First-principles data

## NaBiHf₂O₆ (space group Imm2)
hybrid DFT (HSE06) results
calculated bandgap: 4.2 eV

## SrCuPb (space group P6₃/mmc)
hybrid DFT (HSE06) results
remark: doubtful: it relaxed to a cell whose proportions differ from the given one's by over 8%
calculated bandgap: 0.0 eV

## ScAl₅N₆ (space group P3m1)
DFT-PBEsol results
calculated bandgap: 3.0 eV

## Ca₃CoC₄ (space group C2/m), +1% biaxial strain parallel to (100)
hybrid DFT (HSE06) results
calculated bandgap: 0.0 eV

## CaMgGe (space group P4/nmm)
HSEsol results
calculated bandgap: 0.5 eV

## KTlPb2Br6 (space group R3), on the lattice of KTlSn2Br6
DD-r2SCANH results
calculated bandgap: 4.3 eV

## Pt₅Ga (space group P1̄)
HSEsol results
calculated bandgap: 0.0 eV

## ordered NbAs₀.₁₂₅P₀.₈₇₅ (space group Cmm2), +1.6% biaxial strain parallel to (010)
HSE12s results
calculated bandgap: 0.0 eV

## AsSO₃F (space group P2₁/m)
DFT-PBEsol results
calculated bandgap: 3.8 eV

## Ba₃La (space group I4/mmm)
DFT-PBEsol results
calculated bandgap: 0.0 eV

## GaAl₂BAs₄ (space group Pm)
DD-r2SCANH results
calculated bandgap: 1.6 eV

## TiHf₂S₄Se₂ (space group P3̄m1)
hybrid DFT (HSE06) results
calculated bandgap: 0.7 eV

## chalcopyrite CuGaTe₂, under uniaxial strain of +3% in the [100] direction, other dimensions fixed
SCAN results
calculated bandgap: 0.3 eV
observed: unstrained CuGaTe2 (chalcopyrite, I-42d): band gap 1.24 eV

## V₂Co₃Ni (space group Cmmm), at a pressure of 10 GPa
hybrid DFT (HSE06) results
calculated bandgap: 0.0 eV

## Ca₂GaSbO₆ (space group C2/m)
hybrid DFT (HSE06) results
calculated bandgap: 4.1 eV

## HfSn₃S₈ (space group R3̄m), keeping the TiSn₃S₈ lattice
DFT (r2SCAN) results
calculated bandgap: 1.0 eV

## YCo₂P₂ (space group I4/mmm)
r2SCAN+rVV10 results
calculated bandgap: 0.0 eV

## L12 YAl₃ (space group Pm3̄m)
SCAN results
calculated bandgap: 0.0 eV

## Cu₂VTeS₃ (space group Cm), +0.75% biaxial strain parallel to (001)
HSE06+D3(BJ) results
calculated bandgap: 0.0 eV

## Sc₂O (space group P6₃mc), keeping the Sc₂N lattice
hybrid DFT (HSE06) results
calculated bandgap: 0.0 eV

## Hf₂RhCu (space group P4/mmm)
r2SCAN+SOC results
calculated bandgap: 0.0 eV

## ordered Mo₀.₅W₀.₅Ge₂ (space group Cmmm), at a pressure of 6 GPa
DFT-PBEsol results
calculated bandgap: 0.0 eV

## HfCoNiSi3 (space group R3m), at 4 GPa
DFT-PBEsol results
calculated bandgap: 0.0 eV

## LiHg₂BSe₄ (space group I4̄), (001)-plane biaxial strain: +3%, cell clamped out of plane
WC results
calculated bandgap: 0.6 eV

## LaNb₂Ru₃ (space group P4/mmm), (100)-plane biaxial strain: +2.4%, cell clamped out of plane
vdW-DF3-opt2 results
calculated bandgap: 0.0 eV

## MgPt2Si (space group I4/mmm), on the lattice of MgPt2Ga
TPSS results
calculated bandgap: 0.0 eV

## ordered Sn₀.₅Ge₁.₅Pb₃ (space group I4̄m2)
optB86b-vdW results
calculated bandgap: 0.0 eV

## TiNbGe₂Si₂ (space group C2)
HSEsol results
calculated bandgap: 0.0 eV

## Pb2O3 (space group P21/c), at 16 GPa
GAM results
calculated bandgap: 1.1 eV

## EuAgSF (space group P4/nmm)
hybrid DFT (HSE06) results
remark: doubtful
calculated bandgap: 1.1 eV

## Sc₂NbZn (space group P4/mmm), -1.2% biaxial strain parallel to (100)
DFT (r2SCAN) results
calculated bandgap: 0.0 eV

## 2H-YCuO₂ (space group P6₃/mmc)
DD-r2SCANH+SOC results
calculated bandgap: 4.6 eV
observed: YCuO2 (phase not stated): optical gap 3.5 eV